Simulation summary

According to HSE12, ReRuRhGe in F4̄3m, no. 216 has a lowest optical-branch frequency at the BZ center (negative for an imaginary mode) of -242.2 1/cm.